Calculations on the reaction Mo(CO)6 → Mo(CO)5* + CO at a full inhibitor layer of butylamine (bound by BuNH2 → C4H11N*; 1.7 per nm²), less one molecule per cell, on amorphous Si₃N₄, surface groups: 4.3 NH₂/nm² + 4.3 NH/nm² (1.16 nm² slab cell, gas phase at 10 Pa) with transition-state theory on r²SCAN+rVV10 (remark: not checked against measurements; its edge-sharing tetrahedra may be unusually reactive; one patch of a glass that a learned potential made; the slab has a lower form; with estimated vibrations) yield an Arrhenius parameter E_a for the rate constant from the adsorbed state at 250 °C of 1.13 eV, a log10 of the attempt frequency for reaction from the adsorbed state in s⁻¹ at 250 °C of 12.2, a log10 of the rate constant from the adsorbed state in s⁻¹ at 250 °C of 1.3, a log10(k_rev/s⁻¹) at 250 °C of 7.4 and a lg of the reactive collision probability at the surface at 250 °C of -10.5.